First-principles data

monoclinic Ba(O₂)₃ (C2/c) by r2SCAN meta-GGA (remark: not an altermagnet) -> spin polarisation of the current along its most favourable direction 0.00 %, largest altermagnetic splitting between spin-up and spin-down bands 0.00 eV, average altermagnetic (AM) splitting of opposite-spin bands 0.000 eV